Computed values

When SnC in R3m, No. 160 (+1.5% biaxial strain in the (0001) plane) is calculated with PBE, the effective mass of electrons is 0.06 m₀.